* orthorhombic (CO2)(TeF6) in Cmmm, No. 65, (111)-oriented surface: r2SCAN+rVV10 surface energy σ 0.10 J/m^2
* BaUO4 in Pbcm, (102) surface: r2SCAN+rVV10 surface energy σ 0.91 J/m^2
* orthorhombic ZnGeN2 in Pna2_1, No. 33, (320)-oriented surface: r2SCAN meta-GGA (remark: may be polar) surface energy σ 1.99 J/m^2
* rhombohedral AlF3, (01-12)-oriented surface: r2SCAN meta-GGA surface energy σ 1.07 J/m^2
* Th2InSb in Fm-3m, (111) surface: r2SCAN+rVV10 surface energy σ 0.95 J/m^2
* rhombohedral Ca3IrO6 in R-3, No. 148, (11-23)-oriented surface: r2SCAN meta-GGA (remark: may be polar) surface energy σ 1.20 J/m^2
* rhombohedral InHf2NS2 in R-3m, No. 166, (0001)-oriented surface: r2SCAN meta-GGA surface energy σ 0.27 J/m^2
* Pt2Ti4N3 in P-3m1, (0001) surface: r2SCAN meta-GGA surface energy σ 1.14 J/m^2
* trigonal MgBe6N4 in P-3m1, No. 164, (01-11)-oriented surface: r2SCAN meta-GGA (remark: perhaps lowered by a distortion) surface energy σ 0.52 J/m^2
* triclinic Li6TlSn8Br24 in P-1, No. 2, (100)-oriented surface: r2SCAN meta-GGA surface energy σ 0.08 J/m^2
* orthorhombic Sc2NiGa2 in Amm2, No. 38, (113)-oriented surface, without spin polarization: r2SCAN meta-GGA surface energy σ 1.38 J/m^2
* ScIrTe in F-43m, (110) surface: r2SCAN meta-GGA surface energy σ 1.08 J/m^2
* Li3Ti3Ta5Co8Si8 in Amm2, (001) surface, no spin: r2SCAN meta-GGA (remark: may be polar) surface energy σ 2.46 J/m^2
* orthorhombic Y2PtSi6 in Cmce, No. 64, (001)-oriented surface: r2SCAN meta-GGA surface energy σ 1.63 J/m^2
* hexagonal YCo4B in P6/mmm, No. 191, (10-12)-oriented surface: r2SCAN meta-GGA surface energy σ 2.30 J/m^2
* triclinic TlLu7Ge4O20 in P1, No. 1, (110)-oriented surface: r2SCAN meta-GGA surface energy σ 1.09 J/m^2
* Zr34Mo2O37 in Amm2, (011) surface: r2SCAN meta-GGA surface energy σ 1.96 J/m^2
* tetragonal SrMgHf2O6 in P4_2/nmc, No. 137, (001)-oriented surface: r2SCAN meta-GGA surface energy σ 1.43 J/m^2
* orthorhombic PdSbS in Pca2_1, No. 29, (010)-oriented surface: r2SCAN+rVV10 surface energy σ 0.52 J/m^2
* triclinic BiW2Se3SBr2Cl in P1, No. 1, (001)-oriented surface: r2SCAN meta-GGA surface energy σ 0.02 J/m^2
* orthorhombic GaNb3O9 in Pmc2_1, No. 26, (210)-oriented surface: r2SCAN meta-GGA surface energy σ 0.82 J/m^2
* tetragonal BaSrTe2 in P4/mmm, No. 123, (210)-oriented surface: r2SCAN+rVV10 surface energy σ 0.52 J/m^2
* cubic Cu3Ti2Nb2O12 in Pn-3, No. 201, (100)-oriented surface: r2SCAN+U surface energy σ 1.62 J/m^2
* cubic ScAuGe in F-43m, No. 216, (100)-oriented surface: r2SCAN meta-GGA surface energy σ 1.30 J/m^2
* cubic LaRuGe3 in Pm-3n, No. 223, (110)-oriented surface: r2SCAN meta-GGA (remark: perhaps lowered by a distortion) surface energy σ 1.06 J/m^2
* Th4N5H in P2/m, (001) surface: r2SCAN meta-GGA surface energy σ 0.75 J/m^2
* orthorhombic CdZnPBr in Pna2_1, No. 33, (010)-oriented surface: r2SCAN+rVV10 surface energy σ 0.47 J/m^2
* hexagonal Sb2Te, (01-11)-oriented surface: r2SCAN+D4 surface energy σ 0.43 J/m^2
* orthorhombic Mg2ZnWN4 in Pmn2_1, No. 31, (230)-oriented surface: r2SCAN+rVV10 surface energy σ 1.44 J/m^2
* Zn8TlAl7As8S8 in R3m, (10-11) surface: r2SCAN meta-GGA surface energy σ 0.85 J/m^2
* Ca3(PO4)2 in R-3m, (0001) surface: r2SCAN meta-GGA surface energy σ 0.75 J/m^2
* trigonal Ho2ScHfRe6Os2 in P3m1, No. 156, (20-21)-oriented surface: r2SCAN meta-GGA surface energy σ 2.67 J/m^2